Simulation summary

Compound, Case, Functional, Remark, Result
amorphous gallium-zinc oxide (1:5 Ga:Zn), "O atom (neighbours Zn at 1.96 Å (which has 4 O), Zn at 1.97 Å (4 O), Zn at 1.99 Å (3 O), Zn at 2.02 Å (5 O); 2.98 Å from the defect) at interstitial H (charge -1; as H on metal; nearest metals Zn at 1.7 Å, Zn at 1.8 Å, Zn at 2.6 Å, Zn at 3.3 Å and Zn at 3.3 Å)", HSE06 on r2SCAN geometries, such values missed their lab check; a learned potential made the glass; usually not the lowest form at this charge, ¹⁷O NMR quadrupolar coupling parameter C_Q 2.86 MHz; asymmetry parameter η of the electric field gradient tensor 0.54
H-terminated Si0.5Ge0.5(100)-(2×1) with one H per dimer atom, "reaction Si-H* + WF6 → Si-WF5* + HF (ligand exchange on a hydrogen-ended surface), slab model with a 1.22 nm² lateral cell", HSE06-D3(BJ)//r2SCAN+rVV10 with a ωB97M-V cluster correction, not checked against measurements; a higher saddle may lie on the way; one random arrangement of the alloy, activation barrier relative to the adsorbed state 2.00 eV; E_TS relative to separated reactants 1.61 eV; reverse barrier from the adsorbed products 0.97 eV; overall kinetic barrier for reaction and desorption (largest cumulative climb between any state and a later one) 2.00 eV